First-principles data

compound	space group	case	functional	remark	result	experimental value
Ti₂Rh₆B (titanium rhodium boride)	No. 225	(111) face, 9.0 Å slab	BLYP	doubtful: it includes the strain energy of another functional's geometry	surface energy per unit area 1.80 J m⁻²	-
VPt6Pd	P4/mmm	-	HSE12s	-	theoretical electronic band gap 0.00 eV	-
Sr₈Cd₂In₂Sn₃Si	No. 42	-	r2SCAN meta-GGA	-	mean separation ⟨d⟩ between tin and its 2 closest neighbors 2.952 Å	-
Mg-In-Ga compound MgIn₉Ga₂	No. 123	neutral Ar at an interstitial site, 24-atom cell, chemical potentials of the pure elements	r2SCAN meta-GGA	doubtful: it includes the strain energy of another functional's geometry	defect formation enthalpy ΔHf 1.26 eV	-
L12 FePd3	Pm-3m	Ni substituting for Fe, 12.5% Ni	DFT (PBEsol)	doubtful: the k-mesh, or the interpolation on it, may be too coarse	net spin magnetization integrated over the cell 30.62 Bohr magnetons	-
Hf₅MnSb₂ (hafnium manganese antimonide)	No. 15	-	DFT (PBEsol)	-	DOS within ~0.4 eV of EF 0.877 states/eV per atom; spin polarization P close to the Fermi level 7.59 %; maximum local spin moment 0.979 Bohr magnetons	-
Ti-Mo-Pt-Al compound TiMo₅PtAl	No. 25	-	r2SCAN meta-GGA	-	heat of formation -0.26 eV per atom	-
Sc₃FeIn₃Ge₂ (scandium iron indium germanide)	No. 189	-	PET-OMat-S (machine-learned potential)	-	elastic stiffness coefficient c44 57.41 GPa; Poisson's ratio νH in the Hill approximation 0.277; speed of sound (longitudinal, polycrystalline) 4.603 km/s; S-wave velocity of the polycrystalline material 2.557 km/s; Debye temperature from elastic constants 313.7 K	-
Y3Pd12In	P4/mmm	-	r2SCAN+SOC	-	DOS within ~0.4 eV of EF 0.559 states/eV per atom	-
Cr5Al	Cmmm	-	r2SCAN meta-GGA	doubtful	net magnetization 0.50 μB/atom	-
Sc₂S₃ (scandium sulfide)	No. 15	neutral vacancy on the Sc sublattice (site 2 of 2), 30-atom simulation cell	DD-RSH-CAM	doubtful: the moment doesn't fit the electron count, so bands are partly filled on this k-mesh	theoretical max. energy gap near EF 1.409 eV; theoretical energy of the lowest unoccupied state relative to the highest occupied state 0.000 eV; net spin magnetization integrated over the cell 1.997 Bohr magnetons; maximum local spin moment 0.416 Bohr magnetons	undoped Sc2S3 (Fddd): band gap = 2.8 eV
Cu₂AlBSe₄(100) surface	No. 82	13.4 Å slab	r2SCAN+D3(BJ)	-	ionization energy 5.65 eV	-
HfZr₃V₄C₆N₂	No. 6	-	PET-OMAD-S (machine-learned potential)	-	volume 10.4 Å³ per atom	-
CuSO4	P-42c	N substituting for O, 1 in 16	HSE06 hybrid DFT	-	net spin magnetization integrated over the cell 3 Bohr magnetons; maximum local spin moment 0.755 Bohr magnetons	-
CdHg₂Te₃ (cadmium mercury telluride)	No. 25	neutral vacancy on the Hg sublattice (site 3 of 3), 24-atom simulation cell	r2SCAN meta-GGA	-	mean outward relaxation of the nearest neighbours around the defect -0.230 Å; greatest distance moved by any host atom 0.325 Å	-
Cr-Ru compound Cr₈Ru₅	No. 166	(101̄1) face, 3.9 Å slab	SevenNet-l3i5 (machine-learned potential)	-	surface energy per unit area 2.03 J m⁻²	-
Hf₂Nb₃C₂N₃(100) surface	No. 12	4.6 Å slab	r2SCAN meta-GGA	-	DOS within ~0.2 eV of EF 0.673 states/eV per atom	-
MgAl2O4	Cmcm	Ti substituting for Mg, 1 in 6	r2SCAN meta-GGA	-	substitution energy E_sub 1.94 eV	-
InGa₄As₅ (indium gallium arsenide)	No. 119	(100) face, 4.1 Å slab	HISS+SOC	-	theoretical electronic band gap 2.25 eV	Ga0.8In0.2As (alloy, F-43m): band gap = 1.13 eV (film, 300 K, direct; epitaxial single crystal on (100) GaAs, n = 1e17-1e18 cm-3, electroreflectance)
Fe-Co-Ni compound FeCo₄Ni₃	No. 160	(112̄0) face, 4.9 Å slab	GAM	-	E_vac − EF 4.16 eV	-
Sr-La-Rh compound Sr₂LaRh	No. 160	(112̄0) face, 10.4 Å slab	HSE06 hybrid DFT	-	theoretical electronic band gap 0.00 eV	-
Ta2NbIn2Se6	R32	(10-11) surface, 5.1 Å film	MACE-MPA-0 (machine-learned potential)	-	surface energy per unit area 0.56 J m⁻²	-
SnGe₂ (tin germanide)	No. 141	(001) face, 18.0-Å-thick slab passivated with hydrogen	DFT (PBEsol)	-	DOS within ~0.2 eV of EF 0.043 states/eV per atom; surface energy referenced to the bulk and molecular H₂ 0.472 J m⁻²	-
Sr-Rh-Zn compound Sr₂Rh₅Zn₅	No. 47	neutral Ar at an interstitial site, 24-atom simulation cell	SOGGA	-	DOS within ~0.4 eV of EF 0.649 states/eV per atom	-
Sr₂La₂CoTe₂O₁₂	No. 148	-	DFT (PBEsol)	-	heat of formation -2.22 eV per atom	-
Rb-K-Cd-Sn compound RbKCdSn	No. 38	-	r2SCAN meta-GGA	doubtful: the gap is so narrow that the bands may be inverted	directionally averaged hole effective mass (harmonic mean) 0.784 mₑ	-
Y-Ir-Ni compound Y₂IrNi₃	No. 166	neutral vacancy on the Ir sublattice, 24-atom simulation cell	DFT (PBEsol)	-	DOS within ~0.4 eV of EF 0.795 states/eV per atom	-
Zr₄Sb₂AsP	No. 164	-	SOGGA	-	DOS within ~0.2 eV of EF 0.243 states/eV per atom	-
Fr₂Na₃I₅ (francium sodium iodide)	No. 12	-	r2SCAN meta-GGA	-	bulk elastic modulus 12 GPa	-
Ti₆CN₂(001) surface	No. 136	9.1 Å slab	DFT (PBEsol)	-	surface energy per unit area 2.97 J m⁻²	-
Sn₄GeTe₅	No. 166	-	PET-MAD-S 1.6 (machine-learned potential)	-	heat of formation -0.22 eV per atom	-
Mg-La compound Mg₈La	-	(110) film, approx. thickness: 14 Å, orientation: {100} (parent cubic basis), substitution: In for outermost Mg	WC	-	E_vac − EF 3.88 eV	-